First-principles data

- a-HfO<sub>2</sub> with 6.7 OH per nm², modified by swapping OH for Cl at 3.3 per nm², recoil ejection of Hf from the surface, outward kick perpendicular to the surface on the Hf atom (5 Hf-O plus 2 Hf-Cl surface bonds, 3.39 Å below the top atom), 1.19 nm² supercell at 0 K: r2SCAN+rVV10 on r2SCAN geometries (remark: not checked against measurements; a learned potential made the glass) frozen-atom removal energy (to take neutral Hf far away with every atom frozen) 24.53 eV